a single Cu adatom on Cu(100) with Ga in a quarter of its top layer was studied in RPBE (remark: the same calculation in r2SCAN+rVV10 missed its lab check on metal adatoms; the added element's arrangement is assumed), where its adsorption energy from the free atom (negative if bound) equals -2.474 eV. a single W adatom on W(110) with 25% of the surface-layer atoms replaced by Sn was studied in r²SCAN+rVV10 (remark: this method missed its lab check on metal adatoms; the added element's arrangement is assumed), where its adsorption energy from the free atom (negative if bound) equals -5.858 eV. a single Mo adatom on Mo(110) with Ni in a quarter of its top layer was studied in r²SCAN+rVV10 (remark: this method missed its lab check on metal adatoms; the program warned about an electronic state; the added element's arrangement is assumed), where its adsorption energy from the free atom (negative if bound) equals -5.012 eV. Within rev-vdW-DF2, a single Ru adatom on Ru(0001), with a full layer of H in fcc hollows (remark: the same calculation in r2SCAN+rVV10 missed its lab check on metal adatoms; the adatom is metastable, as it's lower once it enters or rearranges the surface; functionals disagree on its spin) is found to have an adsorption energy from the free atom (negative if bound) of -4.423 eV. Within rev-vdW-DF2, Fe/TiN(111) (Ti-terminated, clean), single adatom (remark: the same calculation in r2SCAN+rVV10 missed its lab check on metal adatoms; functionals disagree on its spin) is found to have an adsorption energy from the free atom (negative if bound) of -4.303 eV. Within RPBE, a single Co adatom on Co(0001) with 25% of the surface-layer atoms replaced by Bi (remark: the same calculation in r2SCAN+rVV10 missed its lab check on metal adatoms; the adatom is metastable, as it's lower once it enters or rearranges the surface; the added element's arrangement is assumed) is found to have an adsorption energy from the free atom (negative if bound) of -2.954 eV. a single Cu adatom on 1 ML pseudomorphic Cu/Ta(110) was studied in RPBE (remark: the same calculation in r2SCAN+rVV10 missed its lab check on metal adatoms; the adatom is metastable, as it's lower once it enters or rearranges the surface; the adatom is partly embedded, or the surface buckles under it; the added element's arrangement is assumed), where its adsorption energy from the free atom (negative if bound) equals -2.724 eV. Within DFT (PBEsol), a single Co adatom on Si(111), with one F on each top Si atom (remark: the same calculation in r2SCAN+rVV10 missed its lab check on metal adatoms; the adatom is metastable, as it's lower once it enters or rearranges the surface; it lies within the top layers, so is no ordinary adatom; an idealized termination) is found to have an adsorption energy from the free atom (negative if bound) of -4.791 eV.